Q: What does ωB97M-V//ωB97X-D3(BJ) give for the gas-phase oxygen transfer CuI + N2O → CuOI + N2 (remark: spin-contaminated)?
A: The quantum tunnelling correction factor at 100 °C from the Eckart model for the singlet pathway's highest transition state is 1.4, the quantum tunnelling correction factor at 200 °C from the Eckart model for the singlet pathway's highest transition state is 1.2, the quantum tunnelling correction factor at 300 °C from the Eckart model for the singlet pathway's highest transition state is 1.2 and the quantum tunnelling correction factor at 400 °C from the Eckart model for the singlet pathway's highest transition state is 1.1.

Q: What does ωB97M-V//ωB97X-D3(BJ) give for the reaction of Ti(CH3)Cl3 with SiHCl3 to form Ti(SiCl3)(CH3)Cl2 and HCl in the gas phase?
A: The Eckart tunneling correction factor for the highest transition state at 100 °C is 1.2, the Eckart tunneling correction factor for the highest transition state at 200 °C is 1.1, the Eckart tunneling correction factor for the highest transition state at 300 °C is 1.1 and the Eckart tunneling correction factor for the highest transition state at 400 °C is 1.1.